First-principles data

AgAuCu4I4Br4 (Imm2) by BLYP (remark: doubtful: it includes the strain energy of another functional's geometry) -> formation energy referenced to the Cmm2 phases of AgCu2I2Br2 and AuCu2I2Br2 -0.509 meV atom⁻¹